DFT results

At the DFT (r2SCAN) level, L12 Al3Sc Σ5 (310)[001] STGB containing Ni substituted for Sc (with 1.89 solute atoms per square nanometre) shows a shortest Ni-Al distance of 2.29 Å, a shortest Ni-Sc distance of 2.60 Å and an expansion normal to the boundary, relative to the clean one of -0.07 Å.

According to hybrid DFT (HSE06), a F substitutional on C neighboring a vanadium substitutional on Si in 4H-silicon carbide (most stable geometry for each charge state) (remark: its two charges lie on unlike sites or axes; not checked against measurements) has a transition level above valence band (+2/0) of 1.52 eV, a pressure coefficient of the transition level's height above the valence band (+2/0) of 3 meV/GPa and a pressure coefficient of the transition level's depth below the conduction band (+2/0) of -1 meV/GPa.

At the LAK with a full core hole on r2SCAN geometries level, an O atom (of a hydroxyl; neighbours Ga at 1.87 Å (which has 4 O), Zn at 2.10 Å (5 O); H at 0.985 Å; 0.98 Å from the defect) at interstitial H (charge +1; as a hydroxyl; nearest metals Ga at 2.4 Å, Ga at 2.8 Å, Ga at 2.8 Å, Zn at 2.8 Å and Ga at 2.9 Å) in amorphous In-Ga-Zn oxide (In:Ga:Zn = 1:2:1) (1 eV broadening, energy scale calibrated to ZnO's measured peak) (remark: such values missed their lab check; a learned potential made the glass; includes a lasting rearrangement of the glass) shows an onset of the O K-edge absorption (where the cross-section reaches 0.25 Mb) of 533.60 eV, a centroid of the O K-edge absorption (over 528 to 548 eV) of 539.55 eV, a peak energy of the O K-edge absorption (1st of 2 peaks) of 537.3 eV and a peak energy of the O K-edge absorption (2nd of 2 peaks) of 543.7 eV.

According to r2SCAN on r2SCAN+rVV10 geometries, a vacuum-separated Hf0.5Zr0.5O2 (-111) slab containing 6 cation layers and constructed from the monoclinic structure (space group P21/c) (alternating Hf/Zr cation planes, unpassivated, 2 Ga_Hf + 1 V_O per 44 Å² surface cell, dopants in the top cation layer) (remark: the same calculation in r2SCAN+rVV10 missed its lab check) has a segregation energy from the film's middle (negative if favorable) of -0.784 eV per Ga.

According to DFT (r2SCAN), an O atom (bonded to 3 In and 1 Zn; 2.11 Å from the defect) at interstitial H (charge +1; as a hydroxyl; nearest metals Zn at 2.3 Å, Zn at 2.3 Å, In at 2.5 Å, In at 2.6 Å and In at 2.7 Å) in amorphous oxide of In and Zn in the atomic ratio 5:1 (remark: such values missed their lab check; a learned potential made the glass) has a quadrupole coupling C_Q of ¹⁷O of 1.95 MHz and a field-gradient asymmetry η of 0.78.

According to r2SCAN + one-dimensional multiphonon theory with HSE06 coupling, Y on Zr's site next to interstitial H in HfZrO4 (space group Pc) (net spin 1 μB at charge -1 and 0 μB at charge -2, in a metastable form at charge -1) (remark: one charge is never the lowest (negative U); the host also self-traps holes; from an extrapolated curve; near or past the s-wave limit, so it only shows fast capture; depends on where the coupling is taken; such values missed their lab check badly, and real capture can be far faster) has a direct multiphonon capture cross-section at 300 K (hole capture at charge -2) of 1.2e-12 cm².

At the DFT (r2SCAN) level, Ru substituting Co at the Σ3 (112)[1-10] symmetric tilt GB in Fm3̄m fluorite CoSi2 (solute at the Co site with the most free volume, 1 atom per 1.04 nm²) (remark: not checked against measurements) shows a segregation energy from a substitutional site in bulk CoSi2 (negative if bound) of -1.02 eV.

At the RPBE//r2SCAN+rVV10 level, the reaction N(surface) + 3/2 F2(g) → 3 F(surface) + 1/2 N2(g) on initially bare cubic TaN(100) after substitution of 7.8 N per nm², each by 3 F (lateral cell area of 0.77 nm²) (remark: not checked against measurements; a rebuilt layer, which a real surface needn't reach; r2SCAN+rVV10's magnetism here may be an artefact; the slab may be too thin; the starting surface has a lower form) shows a mean reaction energy (from zero up to this coverage) of -10.78 eV.